{"compound": "Mg2ZnCd3Se4Te2", "space_group": "P1", "method": "HSE", "remark": "doubtful: it includes the strain energy of another functional's geometry", "mixing energy relative to MgZn2Se2Te and MgCd2Se2Te in the Cm structure [meV per atom]": 1.285}
{"compound": "Mg2Zn3CdSe4Te2", "space_group": "P1", "method": "vdW-DF-cx", "remark": "doubtful: it includes the strain energy of another functional's geometry", "mixing energy relative to MgZn2Se2Te and MgCd2Se2Te in the Cm structure [meV per atom]": 0.088}